DFT results

At the harmonic transition-state theory on optB88-vdW//rev-vdW-DF2 level, the surface reaction Rh(CH2CHCH2)(CO)2_ads → Rh(CH2CHCH)(CO)2_ads + H_ads on Rh(111) with 6.0 × 10¹⁴ cm⁻² of preadsorbed NH (1.01 nm² surface supercell) (remark: the same calculation in rev-vdW-DF2 missed its lab check on clean surfaces' barriers; the layer rearranges into a higher form than its reference, and a lower one may exist; may be too fast, as any rise to the separated fragments isn't counted) shows a log10 of the forward rate constant in s⁻¹ (200 °C) of 3.4, a log10 of the forward rate constant in s⁻¹ (300 °C) of 5.0, a log10 of the forward rate constant in s⁻¹ (400 °C) of 6.2 and a log10 of the reaction probability per collision from the gas (300 °C, if the layer doesn't block it) of 0.0.

At the HSE06 on r2SCAN+rVV10 geometries level, a free-standing (11-20) La2O3 slab (hexagonal, P-3m1) comprising 8 cation layers (indexing cell 3.9 Å × 3.9 Å × 6.1 Å, H2O uptake of 2 per 41 Å² per side) (remark: not checked against measurements; sensitive to the arrangement of H) shows a magnitude of the difference between its faces' vacuum levels of 0.01 eV and a change in ionisation energy from the bare film (from the bulk band edge, mean of both faces) of 0.57 eV.

At the DFT-r2SCAN level, an O atom (bonded to 2 In and 2 Zn; 3.10 Å from the defect) at interstitial H (charge -1; as H on metal; nearest metals In at 1.8 Å, In at 1.9 Å, In at 2.7 Å, In at 3.0 Å and Zn at 3.2 Å) in amorphous In-Ga-Zn oxide (In:Ga:Zn = 3:2:1) (remark: such values missed their lab check; a learned potential made the glass; usually not the lowest form at this charge) shows a quadrupole coupling C_Q of ¹⁷O of 2.84 MHz and a field-gradient asymmetry η of 0.29.

At the PBEsol on r2SCAN+rVV10 geometries level, a shorted capacitor of wurtzite AlN (0001) between Ru(0001) electrodes (8 cation planes thick, hcp Ru strained to fit the film, abrupt single-domain model, with 2/3 N added for each outermost cation at its top interface) (remark: not checked against measurements; such voltages were far off in lab checks, mostly with the wrong sign) shows a built-in voltage (top electron barrier minus bottom, at zero displacement field) of -0.64 V.

At the HISS level, Li on Be's site in wurtzite BeO (P63mc) (net spin 2 μB at charge +1 and 1 μB at charge 0) shows a mass-weighted displacement ΔQ between the charge states (+1/0) of 1.09 amu^½ Å and a largest displacement of an atom between the charge states (+1/0) of 0.18 Å.

According to DD-PBE0 on HSE06 geometries, the complex formed by W on the Hf site and F on the O site in HfZrO4 (Pc) (polar orthorhombic phase, Hf and Zr in alternate (001) planes, charge 0, spin 3/2, on the O site with 2 Hf and 1 Zr at a mean 2.11 Å, about C1 symmetry, nucleus: Zr with 7 O at 2.04 to 2.25 Å, 3.35 Å from the atom with the most spin) (remark: not checked against measurements) has a quadrupole coupling eQVzz/h of ⁹¹Zr of 15.7 MHz.

At the r2SCAN ΔSCF on r2SCAN+rVV10 geometries level, an O atom (in O4Ru; bonded to Ru, and to Ge of the surface; one of 2 alike) of reacted RuO4 (inserted into a surface bond) on germanium (100) surface in the 2×1 reconstruction with one chlorine atom bonded to each dimer atom (surface coverage 0.78 nm⁻²) (remark: not checked against measurements; other products may be lower) shows an initial-state part of the O 1s shift (relative to O bonded to Ru in gaseous RuO4) of -1.02 eV.

At the ωB97M-V/SMD//B3LYP-D4 level, the aqueous reaction SiF3(N(CH3)(SiH3)) + H3PO4 → SiH3(NHCH3) + SiF3(OP(O)(OH)2) (1 M undissociated species in pure water, implicit solvent only) (remark: checked against only a few measurements) shows a Gibbs energy of reaction at 25 °C of -10.2 kJ/mol and an electronic energy of reaction of -10.1 kJ/mol.

At the rev-vdW-DF2 level, the N in-diffusion saddle point at the (100)-oriented Mo surface (N overlayer of 10.1 nm⁻² (8/cell), least-bound adatom between its lowest-energy sites at depth ≤ 2.15 Å and at 2.15–4.3 Å, the rest remaining on the surface) shows a vibrational frequency of N in the fixed host (lower of two modes across the path) of 603 cm⁻¹ and a vibrational frequency of N in the fixed host (higher of two modes across the path) of 665 cm⁻¹.

At the r2SCAN on r2SCAN+rVV10 geometries level, a surface Ta atom (bonded to 10 Ta, and to O of the adsorbate; 0.1 Å above the adsorbate-free surface's top heavy atom; one of 2 alike) beside intact adsorbed iPrOH on bare Ta(110) surface (surface coverage 0.81 nm⁻²) (remark: at best metastable, as a reacted form is lower) shows a Bader charge of Ta (ground state) of 0.08 e and a Bader charge of Ta (with the core hole, counting its charge) of -0.62 e.

At the r2SCAN+rVV10 level, the reaction O-H* + MgCp2 → O-Mg(C5H5)* + CpH (first ligand exchange) on hydroxylated monoclinic-phase ZrO2(-111) slab with 2.3 on-top OH, 2.3 bridging OH and 2.3 H2O per nm² (surface cell area 1.33 nm²) (remark: not checked against measurements) shows a reaction energy (from the separated reactants to the separated products) of -1.44 eV, a reaction energy (from the separated reactants to the adsorbed products, before desorption) of -1.67 eV and a desorption energy of the gaseous product of 0.23 eV.

At the harmonic transition-state theory on r2SCAN+rVV10//rev-vdW-DF2 level, the decomposition of SiBr2I2* into SiBr2I* and I* over Si/Ti-terminated TiSi2(131) in the C54 phase (lattice constants ordered a < b < c) (remark: the same calculation in rev-vdW-DF2 missed its lab check on barriers; it probably has a faster way to split; a reactant or product has no intact minimum; further bonds break past the saddle) shows a log10 of the backward rate constant in s⁻¹ (300 °C, per site at unit coverages) of -0.2.

According to BEEF-vdW on rescaled rev-vdW-DF2 geometries, F migration (inward) at Al3Ti(110) (Al termination) (most weakly bound F adatom at a coverage of 5.7 atoms/nm² (4 per cell), the rest remaining adsorbed, from its most stable surface site to its most stable subsurface site within 2.15 Å of the surface) (remark: not checked against measurements; a lower route may have been missed) has an overall barrier (without zero-point energy) of 2.98 eV.

At the r2SCAN on r2SCAN+rVV10 geometries level, the reaction Si-O + H2 → Si-H + H-O of one molecule with one Si-O bond in borosilicate glass with four B to 15 Si (modelled as Si30B8O72) (at one 1.63 Å bond picked as typical, with the attacked Si bonded to 4 O, and the leaving O to 2 Si at an angle of 124° to the bond) (remark: the same calculation in r2SCAN+rVV10 missed its lab check on reaction energies; the glass is a bond-switching model) shows a reaction energy (from the free gas and the empty glass, negative if favourable) of 1.46 eV.

According to r2SCAN on HSE06 geometries, the complex formed by Si on the Y site and Si on the Y site in bixbyite Y2O3 (charge +1, spin 1/2, on the Y site with 6 O at a mean 2.28 Å and the Y site with 6 O at a mean 2.28 Å, about C1 symmetry, nucleus: Si with 4 O at 1.66 to 1.69 Å, part of the defect, 3.78 Å from the atom with the most spin) (remark: this charge is never the stable one) has a net spin on the atom (in its Voronoi cell) of 0.005 electrons.

According to DD-RSH-CAM, Bi on Cd's site in wurtzite CdSe (P63mc) (remark: a further charge may be stable) has a lowest stable charge of 0.00 e.

According to DD-PBE0 on HSE06 geometries, the complex formed by Y on the Al site and B on the Al site in wurtzite AlN (charge +1, spin 1/2, about Cs symmetry, nucleus: B with 3 N at 1.46 to 1.53 Å, part of the defect, 2.82 Å from the atom with the most spin) has an isotropic ¹¹B hyperfine coupling a of 1.15 MHz, an axial ¹¹B hyperfine coupling b (A∥ = a + 2b) of 0.63 MHz, a quadrupole coupling eQVzz/h of ¹¹B of 3.56 MHz and a net spin on the atom (in its Voronoi cell) of 0.000 electrons.

At the r2SCAN with HSE06 band edges level, La on the Bi site in Aurivillius-phase SrBi2Ta2O9 (Cmc21) (Δμ_i = 0 for all elements, relative to the elemental phases) (remark: not checked against measurements) shows a formation energy with Fermi level in mid gap of -6.15 eV and a most stable charge with Fermi level in mid gap of 0.00 e.

At the HSE06 at r2SCAN's lattice level, Si on Al's site in rhombohedral LaAlO3 (R-3c) (charge +1, S6 symmetry) shows a mean distance from Si to 6 O neighbours (for the defect's Si) of 1.812 Å.

According to HSE06 on r2SCAN+rVV10 geometries, B1-phase AlN with Zn occupying 4.17% and Sn occupying 4.17% of cation sites (zero external stress, random alloy modelled by one Al44Zn2Sn2N48 SQS) (remark: not checked against measurements) has a highest filled level relative to the wurtzite phase's (aligned at the anions) of 0.62 eV and a lowest empty level relative to the wurtzite phase's (aligned at the anions) of 0.95 eV.

At the r2SCAN on HSE06 geometries level, Mg on Zn's site next to Sn on Zn's site in wurtzite ZnO (P63mc) (charge +1, spin 1/2, about Cs symmetry, nucleus: O with 1 Sn at 2.03 Å and 3 Zn at 2.04 Å, 2.03 Å from the atom with the most spin) (remark: probably depends on the cell's size) shows a quadrupole coupling eQVzz/h of ¹⁷O of -2.80 MHz and a net spin on the atom (in its Voronoi cell) of 0.067 electrons.

According to rev-vdW-DF2, the band of the scissor of SiH2 bonded to C and Si (one mode per cell) at the reacting site after the step SiH3CH3(g) → SiH2CH3* + H* (at the two atoms of one dimer (bare Si and bare Si)) on clean Si0.5Ge0.5(001)-2×1 (2.5 nm² supercell) (remark: not checked against measurements; the product may have lower forms) has an infrared intensity (per cell, field normal to the surface) of 2.0 km/mol.

According to HSE06 (relaxed in HSE06), a substitutional fluorine impurity (F_O) in an amorphous oxide of In and Ga in the atomic ratio 3:1 (O site originally coordinated by Ga (1.91 Å) and three In (2.20, 2.21 and 2.33 Å)) (remark: a learned potential made the glass; not checked against measurements; one site in one model; includes a lasting rearrangement of the glass) has a Fermi level, counted upwards from the conduction band minimum, at which the ion takes two electrons and parts into a neutral O vacancy and a distant ion (charge +1) of 0.95 eV.

According to HSE06 on r2SCAN geometries, tetragonal SnO2 (P42/mnm) (rutile type, tensile loading in the [110] direction, transverse and shear stresses relaxed) (remark: the same calculation in r2SCAN missed its lab check; in r2SCAN an instability sets in before the peak) has an ideal tensile strength (estimated at r2SCAN's peak strain) of 26.1 GPa.

At the HISS level, the complex formed by substitutional S and substitutional In in c-Si (net spin moment: 0 μB for charge +1, 1 μB for charge 0) (remark: such values missed their lab check) shows a vertical emission energy if radiative (electron capture at charge +1) of 0.14 eV, a vertical photoionization energy (electron release from charge 0) of 0.23 eV, a vertical emission energy if radiative (hole capture at charge 0) of 1.19 eV and a vertical photoionization energy (hole release from charge +1) of 1.28 eV.

According to DFT-r2SCAN, ZnO:Nb (P6_3mc, N_Nb = 5.9×10²⁰ cm⁻³, substitutional on 1.39% of the Zn sublattice) (neutral dopants repeated periodically, r2SCAN lattice constants of the undoped host, site symmetry m (C_s), SOC neglected) (remark: the same calculation in HSE06 missed its lab check; another form is close in energy, and other methods may prefer it) has a theoretical change in the band gap (undoped host with as many electrons in jellium) of -0.025 eV, a rise of the absorption edge (undoped host with as many electrons in jellium) of 1.335 eV, an optical effective mass (undoped host with as many electrons in jellium) of 0.469 m_e and a unscreened plasma energy (undoped host with as many electrons in jellium) of 1.86 eV.

At the DFT-r2SCAN level, Na on Mo's site in Mo3Al (Pm-3n) (remark: not checked against measurements) shows a solution energy (against bulk Na and bulk Mo) of 3.89 eV.

According to r2SCAN on HSE06 geometries, a Si monovacancy in hafnon (HfSiO4) (charge +2, spin 2, about Cs symmetry, nucleus: O with 2 Hf at 2.08 to 2.13 Å and 1 O at 2.20 Å, with the most spin) (remark: a lower, rearranged state exists; the state is in doubt; in a test radical the isotropic part was over 25% off the all-electron value) has an isotropic ¹⁷O hyperfine coupling a of -26.3 MHz and an axial ¹⁷O hyperfine coupling b (A∥ = a + 2b) of -31.5 MHz.

According to harmonic transition-state theory on r2SCAN+rVV10//rev-vdW-DF2, PO* dissociation to O* and P* on the Pt(111) surface (remark: the same calculation in rev-vdW-DF2 missed its lab check on barriers) has a log10 of the forward rate constant in s⁻¹ (200 °C) of -11.8, a log10 of the forward rate constant in s⁻¹ (300 °C) of -7.5, a log10 of the forward rate constant in s⁻¹ (400 °C) of -4.5 and a log10 of the backward rate constant in s⁻¹ (300 °C, per site at unit coverages) of 1.6.

At the ωB97M-V/SMD//B3LYP-D4 level, the third transition state in the aqueous cleavage of the Hf-O bond of Hf(OH)3-OHf(OH)3 (a cluster model of HfO2) by H3PO4 (4 further explicit waters, etchant at 1 mol/L, a path on which the metal first binds the new group; at this point: Hf-O breaks) shows a Hf-O Wiberg bond order (bond to the leaving group) of 0.08, an intrinsic atomic orbital charge on the central Hf of 1.79 e and an intrinsic atomic orbital charge on the leaving O of -0.69 e.

According to DFT-r2SCAN, a Si vacancy near the interface of Al2O3 on Si(001) (4.6 Å into the Si from interface 2, the lower (001) face of Si against Al2O3, at a site bonded to 4 Si) (remark: one site in one model; a nearby site is lower; a lower state of another sort isn't counted; the same calculation in HSE06 missed its lab check) has a transition level above valence band of Si (0/-1) of 0.56 eV.

According to ωB97M-V//r2SCAN+rVV10, the reaction Al(acnac)3* → Al vacancy + Al(acnac)3(g) (acnac = 4-iminopent-2-en-2-olate) at a top Al atom (originally bonded to 3 O and 3 F) on surface-fluorinated α-Al2O3(0001), 15.3 F nm⁻² (surface unit cell of 1.37 nm²) (remark: not checked against measurements; a state may be metastable) has a desorption energy of the etch product of 1.98 eV.